First-principles data

formula	case	method	remark	result
N on O's site in amorphous In-Ga-Zn oxide (In:Ga:Zn = 3:2:1)	at an O site originally bonded to Zn at 2.01 Å, In at 2.04 Å, In at 2.10 Å, Fermi level at the conduction band minimum, against ½N2 and ½O2	HSE06	a learned potential made the glass; not checked against measurements, and a related check on crystals missed; a single hole may be bound too weakly; one site in one model	defect formation energy E^f[X^q] for q = 0 4.57 eV
adsorbed SiOC(CH3)(CHC(CH3)(O)) on Cu(111)	-	rev-vdW-DF2	this method missed its lab check; some starts fell apart, so it may be short-lived	reaction energy of formation from gaseous CH4, H2O, SiH4 and H2 4.76 eV
H interstitial in amorphous In-Ga-Zn-O (In:Ga:Zn = 1:3:2)	mean over 5 sites with 1 Ga around the site, Fermi level at the conduction band minimum, against ½H2	HSE06	a learned potential made the glass; not checked against measurements	defect formation energy for q = -1, with only the hydride counted at q = -1 0.86 eV
SiOCH(CH2N(CH3)2)(CH3) adsorbed on Ni/Si-terminated NiSi(010) (axes b < a < c)	-	r2SCAN+rVV10//rev-vdW-DF2	the same calculation in rev-vdW-DF2 missed its lab check	formation energy referenced to gas-phase CH4, NH3, H2O, SiH4 and H2 2.44 eV
single hydrogen atom at an oxygen vacancy site in amorphous In-Ga-Zn oxide, cation ratio In:Ga:Zn = 2:1:3	mean over sites, Fermi level at the conduction band minimum, against ½O2 and ½H2	HSE06 (relaxed in HSE06)	a learned potential made the glass; not checked against measurements	defect formation energy E^f[X^q] for q = +1 2.90 eV
adsorbed cyclo[C(C(C)(CH2))CHCC(C)CHCH] on the Ru(10-11) surface	-	RPBE//rev-vdW-DF2	the same calculation in rev-vdW-DF2 missed its lab check	E_form using CH4 gas and H2 gas as references 13.02 eV
Co(PF3)4 adsorbed on the Co/Si termination of CoSi(100)	-	optB88-vdW//rev-vdW-DF2	the same calculation in rev-vdW-DF2 missed its lab check; some starts fell apart, so it may be short-lived	formation energy ΔEf with respect to solid cobalt and gaseous HF, PH3 and H2 -9.07 eV
O interstitial in amorphous InGaZnO4 (cooling rate 270 K/ps)	at a site where it rests at charge 0 as a peroxide ion, with O bonded to In at 2.16 Å, In at 2.19 Å, Zn at 2.37 Å, and O bonded to Zn at 1.96 Å, Zn at 2.06 Å, Fermi level at the conduction band minimum, against ½O2	DD-PBE0	a learned potential made the glass; not checked against measurements, and a related check on crystals missed; one site in one model	defect formation energy E^f[X^q] for q = 0 0.74 eV; defect formation energy E^f[X^q] for q = -2 -1.87 eV
cyclo[CCHCHCHCH] adsorbed on Si-terminated C54-TiSi2(111) precovered with 2.2 Ti(Cp) per nm²	1.82 nm² cell	RPBE//rev-vdW-DF2	the same calculation in rev-vdW-DF2 missed its lab check on clean surfaces	E_form using CH4 gas and H2 gas as references 8.09 eV
interstitial Cl in amorphous In-Zn oxide (In:Zn = 1:2)	at a site where it rests at charge -1 as a chloride ion, with Cl bonded to Zn at 2.26 Å, Zn at 2.63 Å, Zn at 2.83 Å, In at 2.87 Å, Fermi level at the conduction band minimum, against ½Cl2	HSE06	a learned potential made the glass; not checked against measurements; one site in one model	defect formation energy E^f[X^q] for q = -1 -0.39 eV
cyclic surface species [C(CHCH3)CCCHCH] on the Si termination of NiSi2(111)	-	r2SCAN+rVV10//rev-vdW-DF2	the same calculation in rev-vdW-DF2 missed its lab check	E_form using CH4 gas and H2 gas as references 8.47 eV
Al(CH3)3Cl on Al-terminated Al3Ta(110)	-	RPBE//rev-vdW-DF2	the same calculation in rev-vdW-DF2 missed its lab check	formation energy ΔEf with respect to solid aluminum and gaseous CH4, HCl and H2 0.65 eV